DFT results

| formula | space group | system | theory | result |
|---|---|---|---|---|
| magnesium cadmium selenide (MgCdSe2) | Cm, monoclinic | at 1 GPa | GW (G0W0 from HSE06) | computed E_g^dir 3.130 eV |
| Cd4 S1 Te3 | P3m1, trigonal | - | PBEsol+D3(BJ) | ΔE_f -0.34 eV atom⁻¹ |
| As2 Cd3 O8 | P-1, triclinic | - | DFT (PBEsol) | computed E_g^dir 1.798 eV |
| Ge1 I6 In1 Sb1 | P312, trigonal | - | DFT (r2SCAN) | V/N 43.0 Å³/atom |